cubic Li$_{2}$MgIn in Fm$\bar{3}$m, r2SCAN-optimized geometry / r2SCAN + Boltzmann transport with a constant mean free path (remark: this method missed its lab check) / Hall carrier density at 295 K from the absolute value of the average Hall coefficient 5.27 ×10²² cm⁻³ / Hall-effect mobility at 295 K per nm of carrier mean free path 1.02 cm²/(V s)
V2P in Pnma, r2SCAN structure, axes b < a < c / LAK + Boltzmann transport with a constant mean free path (remark: the same calculation in r2SCAN missed its lab check) / Hall carrier density at 295 K from the absolute value of the average Hall coefficient 4.39 ×10²² cm⁻³ / Hall-effect mobility at 295 K per nm of carrier mean free path 1.15 cm²/(V s)
hexagonal Zr$_{5}$Pb$_{3}$Sn in P6$_{3}$/mcm, r2SCAN-optimized geometry / PBEsol + Boltzmann transport with a constant mean free path (remark: the same calculation in r2SCAN missed its lab check; so anisotropic that a polycrystal's value can lie far from the mean) / Hall carrier density at 295 K from the absolute value of the average Hall coefficient 2.13 ×10²² cm⁻³ / Hall-effect mobility at 295 K per nm of carrier mean free path 1.23 cm²/(V s)
hexagonal ZrMoP in P$\bar{6}$2m, r2SCAN-optimized geometry / PBEsol + Boltzmann transport with a constant mean free path (remark: the same calculation in r2SCAN missed its lab check; the mean Hall coefficient's sign depends on the scattering that is assumed; so anisotropic that a polycrystal's value can lie far from the mean) / Hall carrier density at 295 K from the absolute value of the average Hall coefficient 1.61 ×10²² cm⁻³ / Hall-effect mobility at 295 K per nm of carrier mean free path 1.37 cm²/(V s)
LuRu in Pm-3m, r2SCAN structure / LAK + Boltzmann transport with a constant mean free path (remark: the same calculation in r2SCAN missed its lab check) / Hall carrier density at 295 K from the absolute value of the average Hall coefficient 6.29 ×10²² cm⁻³ / Hall-effect mobility at 295 K per nm of carrier mean free path 1.36 cm²/(V s)
monoclinic Pd$_{5}$As in C2/m, r²SCAN geometry, a < b < c setting / r2SCAN + Boltzmann transport with a constant mean free path (remark: this method missed its lab check; the bands' parts of the mean Hall coefficient nearly cancel, so unequal scattering could change even its sign) / Hall carrier density at 295 K from the absolute value of the average Hall coefficient 10.3 ×10²² cm⁻³ / Hall-effect mobility at 295 K per nm of carrier mean free path 0.387 cm²/(V s)
antifluorite dirhodium phosphide, r2SCAN-optimized geometry / PBEsol + Boltzmann transport with a constant mean free path (remark: the same calculation in r2SCAN missed its lab check) / Hall carrier density at 295 K from the absolute value of the average Hall coefficient 2.55 ×10²² cm⁻³ / Hall-effect mobility at 295 K per nm of carrier mean free path 2.55 cm²/(V s)
hexagonal LuRu$_{3}$B$_{2}$ in P6/mmm, r2SCAN-optimized geometry / LAK + Boltzmann transport with a constant mean free path (remark: the same calculation in r2SCAN missed its lab check) / Hall carrier density at 295 K from the absolute value of the average Hall coefficient 8.44 ×10²² cm⁻³ / Hall-effect mobility at 295 K per nm of carrier mean free path 0.661 cm²/(V s)
monoclinic Mo$_{2}$SbS$_{2}$ in P2$_{1}$/m, geometry optimized at the r²SCAN level, axis convention b < a < c / LAK + Boltzmann transport with a constant mean free path (remark: the same calculation in r2SCAN missed its lab check; so anisotropic that a polycrystal's value can lie far from the mean) / Hall carrier density at 295 K from the absolute value of the average Hall coefficient 1.44 ×10²² cm⁻³ / Hall-effect mobility at 295 K per nm of carrier mean free path 1.54 cm²/(V s)
NaTl-type LiCd, r2SCAN-optimized geometry / PBEsol + Boltzmann transport with a constant mean free path (remark: the same calculation in r2SCAN missed its lab check) / Hall carrier density at 295 K from the absolute value of the average Hall coefficient 9.53 ×10²² cm⁻³ / Hall-effect mobility at 295 K per nm of carrier mean free path 0.644 cm²/(V s)
cubic BaPdSi in P2$_{1}$3, r2SCAN-optimized geometry / PBEsol + Boltzmann transport with a constant mean free path (remark: the same calculation in r2SCAN missed its lab check) / Hall carrier density at 295 K from the absolute value of the average Hall coefficient 0.406 ×10²² cm⁻³ / Hall-effect mobility at 295 K per nm of carrier mean free path 3.25 cm²/(V s)
orthorhombic Na$_{3}$B$_{20}$ in Cmmm, r2SCAN-relaxed structure, c < a < b / HSE06 + Boltzmann transport with a constant mean free path (remark: the same calculation in r2SCAN missed its lab check; so anisotropic that a polycrystal's value can lie far from the mean) / Hall carrier density at 295 K from the absolute value of the average Hall coefficient 0.371 ×10²² cm⁻³ / Hall-effect mobility at 295 K per nm of carrier mean free path 4.33 cm²/(V s)
ScNiGa2 in Cmcm, r2SCAN structure, axes a < c < b / r2SCAN + Boltzmann transport with a constant mean free path (remark: this method missed its lab check) / Hall carrier density at 295 K from the absolute value of the average Hall coefficient 1.81 ×10²² cm⁻³ / Hall-effect mobility at 295 K per nm of carrier mean free path 2.22 cm²/(V s)
tetragonal Hf$_{2}$Au in I4/mmm, r2SCAN-optimized geometry / PBEsol + Boltzmann transport with a constant mean free path (remark: the same calculation in r2SCAN missed its lab check) / Hall carrier density at 295 K from the absolute value of the average Hall coefficient 1.23 ×10²² cm⁻³ / Hall-effect mobility at 295 K per nm of carrier mean free path 2.47 cm²/(V s)
K2SrIn7 in Cmcm, r2SCAN structure, axes a < b < c / r2SCAN + spin-orbit coupling + Boltzmann transport with a constant mean free path (remark: the same calculation in r2SCAN missed its lab check) / Hall carrier density at 295 K from the absolute value of the average Hall coefficient 0.889 ×10²² cm⁻³ / Hall-effect mobility at 295 K per nm of carrier mean free path 1.54 cm²/(V s)
tetragonal YCu$_{4}$Al$_{8}$ in I4/mmm, r2SCAN-optimized geometry / LAK + Boltzmann transport with a constant mean free path (remark: the same calculation in r2SCAN missed its lab check) / Hall carrier density at 295 K from the absolute value of the average Hall coefficient 23.9 ×10²² cm⁻³ / Hall-effect mobility at 295 K per nm of carrier mean free path 0.148 cm²/(V s)
hexagonal Zr$_{2}$SbP in P6$_{3}$/mmc, r2SCAN-optimized geometry / r2SCAN + Boltzmann transport with a constant mean free path (remark: this method missed its lab check) / Hall carrier density at 295 K from the absolute value of the average Hall coefficient 0.542 ×10²² cm⁻³ / Hall-effect mobility at 295 K per nm of carrier mean free path 3.03 cm²/(V s)
RhP3 in Im-3, r2SCAN structure / HSE06 + Boltzmann transport with a constant mean free path (remark: the same calculation in r2SCAN missed its lab check; its Fermi surface is small, so slight doping could change this greatly; the mean Hall coefficient's sign depends on the scattering that is assumed) / Hall carrier density at 295 K from the absolute value of the average Hall coefficient 0.0190 ×10²² cm⁻³ / Hall-effect mobility at 295 K per nm of carrier mean free path 3.16 cm²/(V s)
tetragonal HfVSi in P4/nmm, r2SCAN-optimized geometry / HSE06 + Boltzmann transport with a constant mean free path (remark: the same calculation in r2SCAN missed its lab check; so anisotropic that a polycrystal's value can lie far from the mean) / Hall carrier density at 295 K from the absolute value of the average Hall coefficient 3.55 ×10²² cm⁻³ / Hall-effect mobility at 295 K per nm of carrier mean free path 1.06 cm²/(V s)
orthorhombic tungsten monoboride, r2SCAN-relaxed structure, c < a < b / LAK + Boltzmann transport with a constant mean free path (remark: the same calculation in r2SCAN missed its lab check) / Hall carrier density at 295 K from the absolute value of the average Hall coefficient 8.84 ×10²² cm⁻³ / Hall-effect mobility at 295 K per nm of carrier mean free path 0.978 cm²/(V s)
hexagonal CaHgPb in P6$_{3}$/mmc, r2SCAN-optimized geometry / r2SCAN + spin-orbit coupling + Boltzmann transport with a constant mean free path (remark: the same calculation in r2SCAN missed its lab check) / Hall carrier density at 295 K from the absolute value of the average Hall coefficient 1.41 ×10²² cm⁻³ / Hall-effect mobility at 295 K per nm of carrier mean free path 1.57 cm²/(V s)
cubic Ti$_{4}$P$_{3}$ in I$\bar{4}$3d, r2SCAN-optimized geometry / r2SCAN + Boltzmann transport with a constant mean free path (remark: this method missed its lab check) / Hall carrier density at 295 K from the absolute value of the average Hall coefficient 1.79 ×10²² cm⁻³ / Hall-effect mobility at 295 K per nm of carrier mean free path 2.14 cm²/(V s)
Y5Al3C4 in P4/mbm, r2SCAN structure / PBEsol + Boltzmann transport with a constant mean free path (remark: the same calculation in r2SCAN missed its lab check) / Hall carrier density at 295 K from the absolute value of the average Hall coefficient 1.57 ×10²² cm⁻³ / Hall-effect mobility at 295 K per nm of carrier mean free path 1.31 cm²/(V s)
orthorhombic ScPdSi in Pnma, geometry optimized at the r²SCAN level, axis convention b < a < c / LAK + Boltzmann transport with a constant mean free path (remark: the same calculation in r2SCAN missed its lab check; so anisotropic that a polycrystal's value can lie far from the mean) / Hall carrier density at 295 K from the absolute value of the average Hall coefficient 2.78 ×10²² cm⁻³ / Hall-effect mobility at 295 K per nm of carrier mean free path 1.26 cm²/(V s)
hexagonal Li$_{2}$Pd in P6/mmm, r2SCAN-optimized geometry / LAK + Boltzmann transport with a constant mean free path (remark: the same calculation in r2SCAN missed its lab check; the lattice has imaginary phonons at 295 K in one or more functionals; so anisotropic that a polycrystal's value can lie far from the mean) / Hall carrier density at 295 K from the absolute value of the average Hall coefficient 2.93 ×10²² cm⁻³ / Hall-effect mobility at 295 K per nm of carrier mean free path 1.70 cm²/(V s)
B2 TiRu, r2SCAN-optimized geometry / HSE06 + Boltzmann transport with a constant mean free path (remark: the same calculation in r2SCAN missed its lab check) / Hall carrier density at 295 K from the absolute value of the average Hall coefficient 1.90 ×10²² cm⁻³ / Hall-effect mobility at 295 K per nm of carrier mean free path 1.50 cm²/(V s)
Au2PbP2 in Cmcm, r2SCAN structure, axes a < c < b / HSE06 + Boltzmann transport with a constant mean free path (remark: the same calculation in r2SCAN missed its lab check) / Hall carrier density at 295 K from the absolute value of the average Hall coefficient 5.26 ×10²² cm⁻³ / Hall-effect mobility at 295 K per nm of carrier mean free path 0.742 cm²/(V s)
tetragonal YAgSb$_{2}$ in P4/nmm, r2SCAN-optimized geometry / PBEsol + Boltzmann transport with a constant mean free path (remark: the same calculation in r2SCAN missed its lab check; may not be converged; so anisotropic that a polycrystal's value can lie far from the mean) / Hall carrier density at 295 K from the absolute value of the average Hall coefficient 21.8 ×10²² cm⁻³ / Hall-effect mobility at 295 K per nm of carrier mean free path 0.127 cm²/(V s)
orthorhombic ScPtZn in Cmcm, r²SCAN meta-GGA geometry, axes labelled b, c, a from longest to shortest / LAK + Boltzmann transport with a constant mean free path (remark: the same calculation in r2SCAN missed its lab check) / Hall carrier density at 295 K from the absolute value of the average Hall coefficient 15.8 ×10²² cm⁻³ / Hall-effect mobility at 295 K per nm of carrier mean free path 0.298 cm²/(V s)
orthorhombic CaPtIn in Pnma, geometry optimized at the r²SCAN level, axis convention b < a < c / HSE06 + Boltzmann transport with a constant mean free path (remark: the same calculation in r2SCAN missed its lab check; so anisotropic that a polycrystal's value can lie far from the mean) / Hall carrier density at 295 K from the absolute value of the average Hall coefficient 5.11 ×10²² cm⁻³ / Hall-effect mobility at 295 K per nm of carrier mean free path 0.738 cm²/(V s)
LaRhZn in Pnma, r2SCAN structure, axes b < a < c / r2SCAN + Boltzmann transport with a constant mean free path (remark: this method missed its lab check; so anisotropic that a polycrystal's value can lie far from the mean) / Hall carrier density at 295 K from the absolute value of the average Hall coefficient 1.65 ×10²² cm⁻³ / Hall-effect mobility at 295 K per nm of carrier mean free path 1.57 cm²/(V s)
orthorhombic Rh$_{3}$Te$_{2}$ in Cmcm, r²SCAN meta-GGA geometry, axes labelled b, c, a from longest to shortest / HSE06 + Boltzmann transport with a constant mean free path (remark: the same calculation in r2SCAN missed its lab check; the mean Hall coefficient's sign depends on the scattering that is assumed; so anisotropic that a polycrystal's value can lie far from the mean) / Hall carrier density at 295 K from the absolute value of the average Hall coefficient 6.92 ×10²² cm⁻³ / Hall-effect mobility at 295 K per nm of carrier mean free path 0.553 cm²/(V s)